| Crystal | Symmetry | System | Method | Remark | Solution enthalpy referenced to the pure solute element [eV] |
|---|---|---|---|---|---|
| Ni3MgB2 | P6422 | isolated Bi solute atom | DFT-r2SCAN | it replaces Mg; with a chemical potential of -0.94 eV for the replaced atom | 2.01 |